According to r2SCAN ΔSCF, the metal atom (of those within 4 Å) whose 1s level changes most at an O vacancy (charge +2) in low-density non-crystalline InGaZnO4 (mass density 5.53 g/cm³) (remark: not checked against measurements; a learned potential made the glass; some sites include a lasting rearrangement of the glass) has a 1σ scatter in ΔEB(Zn 2p) over 9 sites where the atom is Zn of 0.40 eV.
According to TASK on r2SCAN geometries, In2O3 (Ia-3) doped with selenium to 9.5×10²⁰ cm⁻³ (3.12% of the indium sites) (neutral dopants periodically arranged on sites of symmetry 1 with 6-fold oxygen coordination, undoped lattice constants from r2SCAN, SOC omitted) (remark: not checked against measurements; another form is close in energy, and other methods may prefer it) has a valence-band shift ΔEv relative to the undoped crystal, aligned at the host cores of -0.017 eV, a Bloch character retained by the valence band edge of 85 %, a Se share of the VB edge of 0.1 %, a conduction-band shift ΔEc relative to the undoped crystal, aligned at the host cores of 0.076 eV, a spectral weight retained by the conduction band edge of 87 % and a Se share of the CB edge of 2.3 %.
At the hybrid DFT (HSE06) level, a Mn dopant on a Ge site (MnGe) in rutile GeO2 (remark: this method missed its lab check on levels) shows a zero-phonon transition energy for hole capture by the q = -1 defect of 2.48 eV, a Franck–Condon shift for hole capture at charge -1 of 1.06 eV, an average phonon energy ⟨ħω⟩ for hole trapping at a defect of charge -1 of 84 meV, a lower bound on the Huang–Rhys factor S for hole capture in charge state -1 of 12.7, a classical activation energy for non-radiative capture of a hole by the defect with charge -1 of 0.47 eV and a PL peak position for radiative hole capture by the -1 charge state of 1.42 eV.
At the DFT (PBEsol) level, AlAs [F-43m] (stretched equally in all directions within (110), thickness unconstrained) shows an in-plane Cauchy stress (σ1 + σ2)/2 under 0.8% biaxial strain of 1.19 GPa, an in-plane Cauchy stress (σ1 + σ2)/2 under 2% biaxial strain of 2.87 GPa, an in-plane Cauchy stress (σ1 + σ2)/2 under 4% biaxial strain of 5.48 GPa, an in-plane Cauchy stress (σ1 + σ2)/2 under 6% biaxial strain of 7.74 GPa, an in-plane Cauchy stress (σ1 + σ2)/2 under 8% biaxial strain of 9.64 GPa and an in-plane Cauchy stress (σ1 + σ2)/2 under 10% biaxial strain of 11.1 GPa.
At the ωB97X-D3(BJ) level, gaseous Sc(C2H5)Cp2 shows a μ_tot of 0.84 D.
According to hybrid DFT (HSE06), a silicon vacancy close to the Si(001)/Si2N2O interface (9.0 Å deep on the Si side of interface 2, 4 Si bonds at the site) (remark: one site in one model; the defect moves or rebonds away from this site) has a net spin magnetic moment in charge state -1 of 1 Bohr magnetons, a R_min(Si-Si) across the vacancy (charge -1) of 2.41 Å and a largest Hirshfeld-projected spin on any one atom, an Si atom, charge state -1 of 0.47 Bohr magnetons.
At the DFT (r2SCAN) level, an O atom (bonded to 1 In, 1 Ga and 1 Zn; 2.69 Å from the defect) at an O vacancy (charge +2; the missing O was bonded to 1 In, 1 Ga and 1 Zn; nearest metals Ga at 1.8 Å, Zn at 2.1 Å, In at 2.4 Å, Zn at 3.3 Å and In at 3.4 Å) in amorphous phase of In-Ga-Zn-O with 5:1:3 cation stoichiometry (remark: not checked against measurements; a learned potential made the glass; without the cell's charged background, about 0.2 eV higher per unit of positive charge; with the core hole its sign may differ) shows an initial-state oxygen 1s core-electron binding energy minus its mean value in the film without defects of -0.20 eV and an O 1s BE shift (initial state only, same atom, defective minus pristine) of 0.04 eV.
According to DFT (PBEsol), ZnO in the flat-layer P6_3/mmc-type hexagonal structure (planarity imposed), cation sites 12.5% occupied by La and 6.25% vacant for charge neutrality (zero external stress, random alloy modelled by one Zn39La6O48 SQS) (remark: not checked against measurements) has an energy relative to the wurtzite-type (B4) structure of 139.9 meV per formula unit.
According to HISS, the C-vacancy pair (CSi–VO) in quartz (SiO2) [P3_221] (M_tot = 0 μ_B at q = +2, M_tot = 1 μ_B at q = +1, metastable state at q = +2) (remark: one charge is never the lowest (negative U); such values missed their lab check) has a vertical photoluminescence energy for electron capture at charge +2 of 2.12 eV, a vertical photoionisation energy for electron release from charge state +1 of 7.60 eV, a vertical emission energy for radiative hole capture at charge state +1 of 1.37 eV and a vertical photoionisation energy for hole release from charge state +2 of 6.86 eV.
According to DD-r2SCAN, a Nb dopant on a Ga site (NbGa) in monoclinic Ga2O3 (Ga site surrounded by 6 O atoms averaging 2.00 Å away, m_tot(q = +2) = 0 μB, m_tot(q = +1) = 1 μB) (remark: such barriers missed their lab check, and real ones can be far lower) has a classical electron trapping barrier from configuration-coordinate potential energy curves, defect charge +2 before capture of 0.13 eV and a Marcus barrier for electron capture in charge state +2 of 0.13 eV.
According to HSE06 on r2SCAN geometries, GaN (P63mc) with Hf on 2.78% of the Ga sites (1.2×10²¹ cm⁻³) (periodic array of neutral dopants, at the undoped r2SCAN lattice, no spin-orbit coupling) (remark: this method missed its lab check) has a theoretical Eg(doped) − Eg(undoped), taken between host-like band edges of -0.054 eV.
According to DD-PBE0 on HSE06 geometries, the Al-S pair (AlC–SC) in diamond (C) (charge 0, spin 1/2, about Cs symmetry, nucleus: Al with 6 C at 1.74 to 2.33 Å and 1 S at 2.01 Å, part of the defect, 2.01 Å from the atom with the most spin) (remark: the isotropic part lacks core polarization) has a ²⁷Al Fermi contact coupling A_iso of 3.51 MHz and a ²⁷Al anisotropic hyperfine constant b (A∥ = a + 2b) of -0.34 MHz.
According to ωB97M-V/C-PCM//B3LYP-D4, the aqueous oxidation of the Si-Si bond of SiH2-SiH2 in the ring SiH2(SiH2)4 (a cluster model of amorphous silicon) by peracetic acid (1 M etchant, +3 explicit H2O, multi-step oxidation) (remark: this method missed its lab check) has an overall free-energy barrier ΔG‡ (25 °C, largest climb from the reactants or any earlier minimum) of 119.2 kJ mol⁻¹ and a base-10 logarithm of the per-bond Eyring rate in s⁻¹ at 25 °C and an etchant concentration of 1 mol L⁻¹ of -8.1.
According to r2SCAN+rVV10, the reaction 1/2 S2(g) → S(surface) on S adsorbed on clean Nb(110), coverage 4.3 nm⁻² (0.92 nm² slab cell) (remark: this method missed its lab check) has an avg. reaction energy, zero to current coverage of -4.43 eV and an average reaction energy from 3.3 per nm² to this coverage of -4.39 eV.
According to DFT (r2SCAN), Mo5Si3 [I4/mcm] (W5Si3-type, uniaxial tension along [001], other stress components relaxed) (remark: past the first instability in r2SCAN) has a lateral strain ε_lat parallel to [100] at 40% axial extension of -6.6 %, a lateral strain ε_lat parallel to [100] at 42.5% axial extension of -6.8 % and a lateral strain ε_lat parallel to [100] at 45% axial extension of -7.1 %.
According to HSE06 ΔSCF on r2SCAN+rVV10 geometries, a surface Hf atom (bonded to 6 O; 2.1 Å below the adsorbate-free surface's top heavy atom) beside reacted Ta(NtBu)(NEt2)3 (turned into C16H40N4Ta (with H from the slab, on O)) on hydroxylated monoclinic HfO2 (-111) facet with 2.3 terminal OH and 2.3 μ-OH groups per nm² (0.57 nm⁻² coverage) (remark: its lab check passed, but had no case like this; its calibration, in a metal, may not carry over; other products may be lower; less sure, as electrons probably drifted into a level that the hole pulls down; less sure for a transition metal in a compound) has a Hf 4f7/2 core-level binding energy (CLBE, from the surface's pre-adsorption vacuum level, aligned to one measured peak) of 21.48 eV.
At the DFT (r2SCAN) level, Fe on Si's site in NbSi2 [P6222] shows a partial charge on iron from Bader analysis of 0.08 e, an atomic magnetic moment of iron of 2.87 Bohr magnetons, a V_rel of 1.9 Å^3, a closest Fe-Si contact of 2.56 Å and a closest Fe-Nb contact of 2.65 Å.
At the RPBE on r2SCAN+rVV10 geometries level, a shorted Hf0.5Zr0.5O2-based FeCAP (Pca21 phase, (111) orientation) with Pt(111) electrodes (6 cation planes thick, ordered alloy, fcc Pt strained to fit the film, abrupt single-domain model, polarization counted from cubic fluorite, with 1/2 O removed for each outermost cation at its top interface, polarized away from the top interface) (remark: the same calculation in HSE06 missed its lab check) shows an electron barrier Φe at the interface with negative bound polarization charge of 1.89 eV, a conduction-band offset from the electrode Fermi level (P toward the interface) of 2.10 eV, a p-type Schottky barrier with polarisation pointing away from the interface of 2.25 eV and a φBp at the interface where P points from the film into the electrode of 2.04 eV.
At the optB88-vdW//rev-vdW-DF2 level, the reaction O2* → 2 O* on Rh(211) precovered with 1.7 acac per nm² (1.78 nm² cell, acac: acetylacetonate) (remark: the same calculation in rev-vdW-DF2 missed its lab check on clean surfaces' barriers; any barrier to entering the layer is left out) shows an ETS relative to the gas-phase reactant of -2.15 eV.
At the r2SCAN ΔSCF on HSE06 geometries level, an O atom (bonded to 3 Si at 1.80 to 1.86 Å; 4.7 Å from the defect's centre; 4.7 Å into the amorphous SiO2 from the other interface) at an O vacancy (charge +2; 4.6 Å into the amorphous SiO2 from the interface) in a stack of Hf0.5Zr0.5O2 (orthorhombic, (100) orientation) on SiO2 (amorphous) (remark: atoms' shifts narrowly missed their lab check; one small model of the interface; the alloy is an ordered stand-in; atoms move off their sites; includes this model's interface dipole; not converged with the cell's size) shows a ΔEB(O 1s) relative to the mean defect-free o-Hf0.5Zr0.5O2 line of 4.46 eV.
At the PBE0-D3(BJ)//ωB97X-D3(BJ) level, the gas-phase dissociative electron attachment e⁻ + MgCl(NEtMe) → MgCl⁻ + NEtMe (remark: not checked against measurements) shows a thermochemical threshold at 0 K of 1.22 eV.
According to TASK, a near-interface Si vacancy in SiO2/Si0.5Ge0.5(001) with the Si0.5Ge0.5 strained to match Si (interface 1, depth 0.6 Å into a-SiO2, CN(Ge) = 1, CN(O) = 2, CN(Si) = 1) (remark: one site in one model; its rebonding leaves an atom further out short of a bond; not converged with the cell's size; the same calculation in HSE06 missed its lab check) has an ε(-1/-2) − E_VBM, Si0.5Ge0.5 of 0.58 eV.
According to PBEsol ΔSCF on HSE06 geometries, a Hf atom (bonded to 5 O at 1.94 to 2.21 Å; 2.7 Å from the defect's centre; 1.3 Å into the monoclinic HfO2 from the interface) at interstitial H (charge +1; 0.5 Å into the amorphous SiO2 from the interface) in a stack of monoclinic HfO2(001) film on an amorphous SiO2 substrate (remark: atoms' shifts narrowly missed their lab check; one small model of the interface; the frozen core made Hf's shifts 21% too large in test molecules) has a ΔBE of Hf 4f (reference: mean line inside monoclinic HfO2, defect absent) of 0.96 eV, a Hf 4f binding-energy shift excluding final-state screening, referenced to the average inside monoclinic HfO2 without the defect of 0.76 eV and a Hf 4f final-state shift relative to the mean line of the defect-free monoclinic HfO2 interior of 0.20 eV.
At the r2SCAN+rVV10 level, the ligand transfer O* + Hhfac → O-H* + hfac*, which hands hfac to a top Ca atom (originally bonded to 5 O) on bare CaO(100) (1.37 nm² cell) (remark: not checked against measurements; no saddle was found) shows an activation energy from the initial state of 0.00 eV.